Computed values

1. LiScIrSn (space group F-43m): PBEsol with the coupling to phonons Sommerfeld coefficient γ 8.95 mJ/(mol K²)
2. B₂HfMo (space group Amm2, no. 38): PBEsol with the coupling to phonons Sommerfeld coefficient γ 1.39 mJ/(mol K²)
3. NiPSr (space group P6̄m2, no. 187): PBEsol with the coupling to phonons Sommerfeld coefficient γ 4.96 mJ/(mol K²)
4. AsPa (space group Fm3̄m, no. 225): PBEsol with the coupling to phonons Sommerfeld coefficient γ 6.30 mJ/(mol K²)